Calculated properties

hydroxylated wurtzite ZnO(0001) with a bridging OH density of 5.6 × 10¹⁴ cm⁻², adsorbed product of the step OH* + CF3COOH → O2CCF3* + H2O, coverage 0.92 per nm² by r²SCAN on r²SCAN+rVV10 geometries (remark: the slab has an unscreened polarization field; the product may have lower forms) => shift of the vacuum level by the adsorbate (relative to the adsorbate-free surface) 1.07 eV
pristine TiN(100), Br atom (bonded to Ti of the surface) of reacted HBr (split into Br (on Ti) and H (on Ti)), coverage 0.86 per nm² by RPBE ΔSCF on r²SCAN+rVV10 geometries (remark: its lab check passed, but had no case like this; other products may be lower) => core-level Br 3d5/2 binding energy (from the Fermi level, calibrated to one measured line) 68.46 eV
sapphire (Al2O3), hydrogen-magnesium pair (H_i–Mg_Al), charge +1, spin 1/2, about C1 symmetry, nucleus: Al with 6 O at 1.83 to 1.99 Å, 1.88 Å from the atom with the most spin by DFT-HSE06 (remark: this charge is never the stable one) => quadrupole coupling eQVzz/h of ²⁷Al -2.64 MHz, field-gradient asymmetry η 0.06, net spin on the atom (in its Voronoi cell) -0.008 electrons, net s spin on the atom (in its PAW sphere) -0.003 electrons, net p spin on the atom (in its PAW sphere) -0.005 electrons, net d spin on the atom (in its PAW sphere) -0.001 electrons
lone Pt atom on free-standing graphene with a divacancy edge-decorated by one H per rim atom (4 rim atoms) by r²SCAN+rVV10 (remark: this method missed its lab check; a lower state that displaces an atom of the sheet isn't counted) => binding energy (at its deepest site, against the free atom, positive if bound) 2.84 eV, energy relative to bulk Pt (at its deepest site) 3.27 eV, energy relative to an adatom on the pristine sheet (at its deepest site) -1.09 eV